Task: estimate the r²SCAN+rVV10 result for a neutral As atom on C's site in (110) diamond surface with H coverage (1.07 nm² cell) (remark: a carrier lies partly on the slab's underside).
Answer: Bader charge of the As atom (in the top atomic layer, without that site's H) 0.88 e